Within SCAN, Ir<sub>3</sub>Ga<sub>2</sub>Al [P4/mmm] ((001)-plane biaxial strain: +0.75%) (remark: doubtful: the average over energy may be far from the value at the Fermi level itself, and can even change the other way) is found to have a mean density of states in a window of roughly ±0.2 eV centred on E<sub>F</sub> of 0.423 states/eV per atom.
Sr2Ir [Fm-3m] was studied in r²SCAN, where its mean density of states in a window of roughly ±0.2 eV centred on E<sub>F</sub> equals 0.887 states/eV per atom, its mean Fermi velocity ⟨v<sub>F</sub>⟩ equals 3.568 10⁵ m/s, its polycrystalline shear modulus in the Voigt-Reuss-Hill approximation equals 17.44 GPa, its E<sub>Hill</sub> equals 45.90 GPa, its elastic tensor component C<sub>11</sub> equals 92.29 GPa and its elastic tensor component C<sub>12</sub> equals 16.12 GPa.
BaMgCuAs<sub>2</sub> [I-4m2] was studied in r2SCAN+SOC, where its mean density of states in a window of roughly ±0.2 eV centred on E<sub>F</sub> equals 0.484 states/eV per atom.
Within r2SCAN+SOC, MoZr<sub>2</sub>TiN<sub>4</sub> [Pmm2] is found to have a mean density of states in a window of roughly ±0.2 eV centred on E<sub>F</sub> of 0.404 states/eV per atom.